compound & space group & method & remark & highest optical phonon frequency at Γ [cm^-1] \\
\hline
orthorhombic Rh2CdPb3 & #42 & MACE-MPA-0 (machine-learned potential) & without LO-TO splitting & 137 \\